zinc-blende carborundum, uniaxially strained by +1.5% along [110] / WC (remark: doubtful: the result may have an error that comes from the set-up or the analysis) / effective mass of electrons: 0.30 m_e; vs experimental value: unstrained SiC (zincblende, F-43m): electron mass = 0.31 m_e
Al5 B1 N5 P1 (P3m1), uniaxially strained by +0.8% along [0001] / DFT (PBEsol) (remark: doubtful) / effective mass of electrons: 0.64 m_e
Ca1 Hf1 O6 Sn1 Sr1 (Pmmm) / DFT (PBE) / effective mass of electrons: 0.34 m_e
MgZn2O3 (magnesium zinc oxide) (P3m1), at 4 GPa / DFT (PBE) / effective mass of electrons: 0.22 m_e